DFT results

| formula | space group | theory | hyperbolic bandwidth [eV] | mean interband ε″ (800–2500 nm) |
|---|---|---|---|---|
| Ni9AlAs2 | P4/mmm | r2SCAN | 0.00 | 50 |
| rubidium | Fddd | r2SCAN | 0.00 | 0.35 |
| Au2SnBi | R3m | r2SCAN+rVV10 | 0.00 | 55 |
| ScRuCuZn | Pmmm | r2SCAN | 0.00 | 43 |
| In5Sn | R32 | r2SCAN | 0.00 | 82 |
| CaCu3Si2 | C2/m | r2SCAN | 0.00 | 31 |
| Ca2RhAg3 | R-3m | r2SCAN | 0.00 | 33 |
| Sr3Mg4Ga4 | Immm | r2SCAN | 0.00 | 27 |
| RhGaAl4 | I4_1/amd | r2SCAN | 0.00 | 31 |
| Y3Pd2Ag3 | P-62m | r2SCAN | 0.00 | 36 |
| Y4Mg3Ni2 | P2/m | r2SCAN | 0.00 | 36 |
| Sr2RhIr3Ge4 | P-4m2 | r2SCAN | 0.00 | 42 |
| Y2RuAuAl4 | Amm2 | r2SCAN | 0.00 | 31 |
| La2Pt6Si | C2/m | r2SCAN | 0.00 | 29 |
| Ca2NiRh4B4 | Fmmm | r2SCAN | 0.00 | 27 |
| Sr3CaAl8 | R3m | r2SCAN | 0.00 | 33 |
| BaCu4Se4 | I4/m | r2SCAN | 0.00 | 7.0 |
| Nb2VRu | P4/mmm | r2SCAN | 0.00 | 55 |
| Sc4SbN3 | P6_3/mmc | r2SCAN | 0.00 | 29 |
| Nb5In | Cmmm | r2SCAN | 0.00 | 53 |
| MgPd3In3 | R-3m | r2SCAN | 0.00 | 14 |
| Sn4PTe2Se | P2/m | r2SCAN+rVV10 | 0.00 | 23 |
| MgZn6Ga6 | P6/mmm | r2SCAN | 0.00 | 117 |
| Ba2AgAu6Bi | C2/m | r2SCAN | 0.00 | 29 |